Task: estimate the transition-state theory on optB88-vdW//r2SCAN+rVV10 result for HfCl4 adsorbed on a full inhibitor layer of HCOOH (bound by HCOOH → CHO2* + ½ H2; 7.4 per nm²), less one molecule per cell, on bare W(110) (1.48 nm² cell) (remark: not checked against measurements; with estimated vibrations).
Answer: Arrhenius desorption activation energy of the intact molecule at 250 °C 1.69 eV, log10 of the molecular desorption rate constant in s⁻¹ at 150 °C -1.8, log10 of the molecular desorption rate constant in s⁻¹ at 250 °C 2.0 and log10 of the molecular desorption rate constant in s⁻¹ at 350 °C 4.6

Task: estimate the transition-state theory on rev-vdW-DF2//r2SCAN+rVV10 result for 1-octanethiol adsorbed on methylated a-SiO2 slab modeling SiOCH, bearing 2.8 Si-CH3 groups and 1.4 OH groups per nm² (2.90 nm² cell) (remark: not checked against measurements; one patch of a glass that a learned potential made; the slab may have a lower form).
Answer: Arrhenius desorption activation energy of the intact molecule at 250 °C 0.73 eV, log10 of the molecular desorption rate constant in s⁻¹ at 150 °C 10.1, log10 of the molecular desorption rate constant in s⁻¹ at 250 °C 11.7 and log10 of the molecular desorption rate constant in s⁻¹ at 350 °C 12.8

Q: What does transition-state theory on rev-vdW-DF2//r2SCAN+rVV10 give for MoCl5 adsorbed on a full inhibitor layer of 1,2,4-triazole (bound by triazole + NH2* → C2H2N3* + NH3; 3.4 per nm²), less one molecule per cell, on amorphous Si3N4 with surface densities of 4.3 NH2 and 4.3 NH per nm² (1.16 nm² cell) (remark: not checked against measurements; one patch of a glass that a learned potential made; the slab has a lower form; with estimated vibrations)?
A: The Arrhenius desorption activation energy of the intact molecule at 400 °C is 1.45 eV, the log10 of the molecular desorption rate constant in s⁻¹ at 250 °C is 4.2, the log10 of the molecular desorption rate constant in s⁻¹ at 400 °C is 7.3 and the log10 of the molecular desorption rate constant in s⁻¹ at 550 °C is 9.3.

Task: estimate the transition-state theory on rev-vdW-DF2//r2SCAN+rVV10 result for TiI4 adsorbed on clean (0001) facet of Ru (1.01 nm² cell) (remark: this method missed its lab check on desorption).
Answer: Arrhenius desorption activation energy of the intact molecule at 250 °C 4.86 eV, log10 of the molecular desorption rate constant in s⁻¹ at 150 °C -39.9, log10 of the molecular desorption rate constant in s⁻¹ at 250 °C -28.8, log10 of the molecular desorption rate constant in s⁻¹ at 350 °C -21.3 and log10 of the molecular desorption rate constant in s⁻¹ at 450 °C -15.9

Q: What does transition-state theory on ωB97M-V//r2SCAN+rVV10 give for Mo(CO)6 adsorbed on a full inhibitor layer of isopropanol (bound by iPrOH + OH* → C3H7O* + H2O; 3.6 per nm²) on amorphous Al2O3 with 7.2 OH per nm² (1.11 nm² cell) (remark: not checked against measurements; one patch of a glass that a learned potential made; the slab has a lower form; with estimated vibrations)?
A: The Arrhenius desorption activation energy of the intact molecule at 250 °C is 0.47 eV, the log10 of the molecular desorption rate constant in s⁻¹ at 150 °C is 10.8, the log10 of the molecular desorption rate constant in s⁻¹ at 250 °C is 11.9 and the log10 of the molecular desorption rate constant in s⁻¹ at 350 °C is 12.6.

Task: estimate the transition-state theory on optB88-vdW//r2SCAN+rVV10 result for MoO2Cl2 adsorbed on a full inhibitor layer of HCOOH (bound by HCOOH → CHO2* + ½ H2; 7.2 per nm²) on clean (110) facet of Mo (1.54 nm² cell) (remark: not checked against measurements; the adsorbed precursor is ionized, so this holds only at about one per cell; with estimated vibrations).
Answer: Arrhenius desorption activation energy of the intact molecule at 400 °C 0.65 eV, log10 of the molecular desorption rate constant in s⁻¹ at 250 °C 10.1, log10 of the molecular desorption rate constant in s⁻¹ at 400 °C 11.6 and log10 of the molecular desorption rate constant in s⁻¹ at 550 °C 12.4

Q: What does transition-state theory on ωB97M-V//r2SCAN+rVV10 give for trichloro(cyclopentadienyl)hafnium adsorbed on a-TiO2 with an OH site density of 4.1 sites/nm² (1.46 nm² cell) (remark: not checked against measurements; one patch of a glass that a learned potential made)?
A: The Arrhenius desorption activation energy of the intact molecule at 250 °C is 1.81 eV, the log10 of the molecular desorption rate constant in s⁻¹ at 150 °C is -2.3, the log10 of the molecular desorption rate constant in s⁻¹ at 250 °C is 1.8, the log10 of the molecular desorption rate constant in s⁻¹ at 350 °C is 4.6 and the log10 of the molecular desorption rate constant in s⁻¹ at 450 °C is 6.6.

Q: What does transition-state theory on optB88-vdW//r2SCAN+rVV10 give for benzaldehyde adsorbed on a-HfO2 with an OH site density of 6.7 sites/nm² (1.19 nm² cell) (remark: not checked against measurements; one patch of a glass that a learned potential made)?
A: The Arrhenius desorption activation energy of the intact molecule at 250 °C is 1.27 eV, the log10 of the molecular desorption rate constant in s⁻¹ at 150 °C is 2.8, the log10 of the molecular desorption rate constant in s⁻¹ at 250 °C is 5.7, the log10 of the molecular desorption rate constant in s⁻¹ at 350 °C is 7.7 and the log10 of the molecular desorption rate constant in s⁻¹ at 450 °C is 9.1.